First-principles data

Compound & System & Method & Remark & ¹⁷O quadrupolar coupling constant C_Q [MHz] \\
\hline
a-InGaZnO$_{4}$ (low density, 4.75 g/cc) & O atom (bonded to 2 In and 2 Zn at 2.01 to 2.57 Å), defect-free, melt-quenched sample 7 & r²SCAN with semicore states & such values missed their lab check; a learned potential made the glass & -3.07 \\